Simulation summary

Task: estimate the r2SCAN result for low cristobalite (SiO2) (shear strain of +2.25% between the [110] and [001] directions).
Answer: strain-induced change in total energy 1.702 meV/atom and shearing stress 1.694 GPa

Task: estimate the PET-OMAD-S (machine-learned potential) result for Cs2Sn4Cl5Br5 [Cm] (uniaxially strained by +2.4% along [100], zero transverse strain).
Answer: strain-induced change in total energy 1.637 meV/atom and uniaxial tensile stress (negative in compression) 0.555 GPa

Q: What does MACE-MPA-0 (machine-learned potential) give for BaSrNb2O6 (barium strontium niobium oxide) [Fm-3m] (biaxial ε∥ = -0.75%, (001) plane)?
A: The strain-induced change in total energy is 1.723 meV/atom and the half-trace of the in-plane stress tensor (compression negative) is -2.685 GPa.

Task: estimate the PET-MAD-S 1.6 (machine-learned potential) result for Ta2VC3 (tantalum vanadium carbide) [Immm] (biaxial ε∥ = +2.4%, (100) plane).
Answer: strain-induced change in total energy 18.26 meV/atom and half-trace of the in-plane stress tensor (compression negative) 11.30 GPa

Task: estimate the PET-MAD-S 1.6 (machine-learned potential) result for antifluorite Li2Te [Fm-3m] (uniaxially strained by +2.25% along [001], zero transverse strain).
Answer: strain-induced change in total energy 1.720 meV/atom and uniaxial tensile stress (negative in compression) 1.044 GPa

Task: estimate the PET-MAD-S 1.6 (machine-learned potential) result for In3GaTe4 (indium gallium telluride) [I422] (biaxial ε∥ = +3%, (110) plane).
Answer: strain-induced change in total energy 8.507 meV/atom and half-trace of the in-plane stress tensor (compression negative) 1.339 GPa

Q: What does PBE give for the Ag-Cu-In-Sn compound Ag4CuInSn2 [Pm] (biaxial ε∥ = -3%, (010) plane) (remark: doubtful)?
A: The strain-induced change in total energy is 8.351 meV/atom.

Task: estimate the PBEsol result for Sc3InN4 (scandium indium nitride) [R-3m] (uniaxially strained by -4.5% along [0001], zero transverse strain) (remark: doubtful).
Answer: strain-induced change in total energy 30.55 meV/atom

Task: estimate the PBEsol result for half-Heusler TiCoSb (+2.4% axial strain in the [110] direction).
Answer: strain-induced change in total energy 5.782 meV/atom and uniaxial tensile stress (negative in compression) 4.710 GPa

Q: What does rVV10 give for Bi8Te9 (bismuth telluride) [R-3m] (biaxial ε∥ = +2%, (0001) plane)?
A: The strain-induced change in total energy is 5.139 meV/atom and the half-trace of the in-plane stress tensor (compression negative) is 1.116 GPa.

Q: What does LDA give for CaPbPt3O8 (calcium lead platinum oxide) [R3m] (uniaxially strained by +3% along [11-20], zero transverse strain) (remark: doubtful)?
A: The strain-induced change in total energy is 8.402 meV/atom.

Q: What does PET-MAD-S 1.6 (machine-learned potential) give for Pb2AlNbO6 (lead aluminum niobium oxide) [Pmm2] (biaxial ε∥ = -1.5%, (001) plane)?
A: The strain-induced change in total energy is 4.344 meV/atom and the half-trace of the in-plane stress tensor (compression negative) is -3.433 GPa.

Task: estimate the rigid-ion Morse (force field) result for MgZnTi2O6 (magnesium zinc titanium oxide) [R3] (biaxial ε∥ = -0.5%, (0001) plane).
Answer: strain-induced change in total energy 0.675 meV/atom and half-trace of the in-plane stress tensor (compression negative) -2.080 GPa

Task: estimate the PET-OMAD-S+D3(BJ) (machine-learned potential) result for 2H-AgInO2 [P63/mmc] (-3% biaxial strain in the (0001) plane, other dimensions held).
Answer: strain-induced change in total energy 21.61 meV/atom and half-trace of the in-plane stress tensor (compression negative) -8.595 GPa

Q: What does PET-OMat-S (machine-learned potential) give for Al3InN4 (aluminum indium nitride) [Cm] (uniaxially strained by +1.5% along [010], zero transverse strain)?
A: The strain-induced change in total energy is 2.602 meV/atom and the uniaxial tensile stress (negative in compression) is 4.565 GPa.

Q: What does RPBE give for Ba3SrO4 (barium strontium oxide) [Pm-3m] (shear strain of +1.5% between the [110] and [001] directions)?
A: The strain-induced change in total energy is 0.625 meV/atom and the shearing stress is 0.617 GPa.

Q: What does PET-OMat-S (machine-learned potential) give for GeSi5N8 [Pm] (+1% axial strain in the [100] direction)?
A: The strain-induced change in total energy is 0.919 meV/atom and the uniaxial tensile stress (negative in compression) is 2.751 GPa.

Task: estimate the PET-MAD-S 1.6 (machine-learned potential) result for rock salt InSb [Fm-3m] (-1% axial strain in the [111] direction).
Answer: strain-induced change in total energy 0.414 meV/atom and uniaxial tensile stress (negative in compression) -0.460 GPa

Task: estimate the PET-OMat-S (machine-learned potential) result for Zr2Mo5CrN8 [P2/m] (+1.2% biaxial strain in the (001) plane).
Answer: strain-induced change in total energy 4.070 meV/atom and half-trace of the in-plane stress tensor (compression negative) 5.087 GPa

Task: estimate the SevenNet-0 (machine-learned potential) result for MnZnSb2O7 [C2] (-1.6% axial strain in the [010] direction).
Answer: strain-induced change in total energy 0.386 meV/atom and uniaxial tensile stress (negative in compression) -0.504 GPa

Q: What does LDA (VWN) give for Zr3N (zirconium nitride) [R-3c] (ε_biax = -2.25% in the (0001) plane, all other strains zero) (remark: doubtful: it includes the strain energy of another functional's geometry)?
A: The strain-induced change in total energy is 2.440 meV/atom.

Task: estimate the PBE result for Sc2AlIn3N6 (scandium aluminum indium nitride) [P1] (biaxial ε∥ = +0.75%, (010) plane).
Answer: strain-induced change in total energy 0.965 meV/atom and half-trace of the in-plane stress tensor (compression negative) 1.530 GPa

Task: estimate the r2SCAN result for LaSO [Cmce] (biaxial ε∥ = -2.25%, (001) plane).
Answer: strain-induced change in total energy 11.09 meV/atom and half-trace of the in-plane stress tensor (compression negative) -4.051 GPa

Q: What does PET-MAD-S 1.6 (machine-learned potential) give for LuNi2Si2 (lutetium nickel silicide) [I4/mmm] (ε_biax = -3% in the (001) plane, all other strains zero)?
A: The strain-induced change in total energy is 24.22 meV/atom and the half-trace of the in-plane stress tensor (compression negative) is -9.697 GPa.